DFT results

Mg3NiGa3Ge2 in P-62m / DFT-r2SCAN / resistivity times mean free path along worst axis: 32.0 ×10⁻¹⁶ Ω m²
Co5ZnGe3 in P6_3/mcm / DFT-r2SCAN / resistivity times mean free path along worst axis: 28.0 ×10⁻¹⁶ Ω m² / spin polarisation of current: 72 %